Within r²SCAN-D4//ωB97X-D3(BJ), the gas-phase dissociative electron attachment e⁻ + Ir(EtCp)(cod) → Ir(cod) + EtCp⁻ (cod: 1,5-cyclooctadiene) (remark: not checked against measurements) is found to have a thermodynamic threshold energy at 0 K of 3.21 eV.
Within r²SCAN-D4//ωB97X-D3(BJ), the gas-phase dissociative ionization e⁻ + RuCpCl → RuCp⁺ + Cl + 2 e⁻ (remark: not checked against measurements) is found to have a thermodynamic threshold energy at 0 K of 10.82 eV.
the gas-phase dissociative electron attachment e⁻ + PHEt → PH + C2H5⁻ was studied in ωB97M-V//ωB97X-D3(BJ) (remark: not checked against measurements), where its thermodynamic threshold energy at 0 K equals 3.04 eV.
Within ωB97M-V//ωB97X-D3(BJ), the electron-attachment-induced cleavage of vapor-phase BH$_2$ into neutral BH and the atomic hydrogen anion (remark: not checked against measurements) is found to have a thermodynamic threshold energy at 0 K of 2.70 eV.
the gas-phase dissociative ionization e⁻ + InMe2(SiCl3) → InMe(SiCl3) + CH3⁺ + 2 e⁻ was studied in r²SCAN-D4//ωB97X-D3(BJ) (remark: not checked against measurements), where its thermodynamic threshold energy at 0 K equals 12.54 eV.
Within ωB97M-V//ωB97X-D3(BJ), the gas-phase dissociative electron attachment e⁻ + AlMe2(SiCl3) → AlMe(SiCl3)⁻ + CH3 (remark: not checked against measurements) is found to have a thermodynamic threshold energy at 0 K of 1.31 eV.
dissociative electron attachment to gas-phase BH$_2$ yielding BH⁻ + H was studied in CCSD(T)//ωB97X-D3(BJ) (remark: not checked against measurements), where its thermodynamic threshold energy at 0 K equals 3.29 eV.
the gas-phase DEA channel As(NH$_2$)$_2$ + e⁻ → As(NH$_2$) + NH$_2$⁻ was studied in r²SCAN-D4//ωB97X-D3(BJ) (remark: not checked against measurements; a ground state's spin is unsure), where its thermodynamic threshold energy at 0 K equals 2.18 eV.
Within ωB97M-V//ωB97X-D3(BJ), the electron-attachment-induced cleavage of vapor-phase S(O)H$_2$ into neutral H$_2$S and the atomic oxygen anion (remark: not checked against measurements) is found to have a thermodynamic threshold energy at 0 K of 1.27 eV.
Within CCSD(T)//ωB97X-D3(BJ), the gas-phase ion-pair formation e⁻ + MoBr(CO) → MoBr⁻ + CO⁺ + e⁻ (remark: not checked against measurements) is found to have a thermodynamic threshold energy at 0 K of 14.02 eV.
the gas-phase ion-pair formation e⁻ + GeHMe2 → GeMe2⁺ + H⁻ + e⁻ was studied in r²SCAN-D4//ωB97X-D3(BJ) (remark: not checked against measurements), where its thermodynamic threshold energy at 0 K equals 9.47 eV.
Within r²SCAN-D4//ωB97X-D3(BJ), dissociative ionization of gaseous PtBr(CO)$_2$ into Pt(CO)$_2$ + Br⁺ + 2 e⁻ by electron impact (remark: not checked against measurements) is found to have a thermodynamic threshold energy at 0 K of 13.68 eV.